Calculated properties

r2SCAN+rVV10 run on BuPO3H2 adsorbed on amorphous SiO2 with 4.1 OH per nm², molecularly adsorbed at 0.69 per nm² (remark: one small patch, and a learned potential made the glass; the surface is metastable, as it has a lower form) finished: d_min(H···O) for O-H···O hydrogen bonds donated by the surface = 1.74 angstrom, largest-magnitude change in P-O bond length on adsorption (signed) = 0.032 angstrom, largest-magnitude change in O-H bond length on adsorption (signed) = 0.020 angstrom
r2SCAN+rVV10 run on COF2 on hydroxylated α-Al2O3(0001) with 15.3 bridging OH per nm², molecularly adsorbed at 0.73 per nm² finished: d_min(H···O) for O-H···O hydrogen bonds donated by the surface = 2.09 angstrom, largest-magnitude change in C-O bond length on adsorption (signed) = 0.009 angstrom, largest-magnitude change in C-F bond length on adsorption (signed) = 0.002 angstrom
r2SCAN+rVV10 run on SiMe3(NHSiMe3) adsorbed on amorphous Si2N2O with 1.7 NH2, 3.4 OH and 3.4 NH per nm², coverage 0.85 per nm², intact (remark: one small patch, and a learned potential made the glass; the surface is metastable, as it has a lower form) finished: d_min(H···N) for N-H···N hydrogen bonds donated by the surface = 2.09 angstrom, largest-magnitude change in Si-N bond length on adsorption (signed) = 0.012 angstrom
r2SCAN+rVV10 run on pyridine adsorbed on TiN(111), with a full layer of O in the places of the next N, and H on one O in three, molecularly adsorbed at 1.08 per nm² (remark: an idealized termination) finished: shortest donor-H-to-acceptor distance in O-H···N hydrogen bonds from the surface = 1.63 angstrom
r2SCAN+rVV10 run on SiMe3(OMe) adsorbed on β-Si3N4(0001) with 6.0 NH2 and 6.0 NH per nm², molecularly adsorbed at 0.67 per nm² finished: shortest donor-H-to-acceptor distance in N-H···O hydrogen bonds from the surface = 2.21 angstrom, largest-magnitude change in Si-O bond length on adsorption (signed) = 0.014 angstrom